{"formula": "orthorhombic CsO(011)/cubic LiCl(100) junction", "xc": "r2SCAN+rVV10", "ideal work of separation [J/m^2]": 0.157, "shortest film–substrate distance [Å]": 3.64, "interface dipole potential [eV]": 0.128}
{"formula": "Pm-3m SrTl(110) on Pnma IrSi(010)", "xc": "r2SCAN+rVV10", "ideal work of separation [J/m^2]": 2.17, "shortest film–substrate distance [Å]": 2.69, "work function of SrTl minus that of IrSi [eV]": -1.93}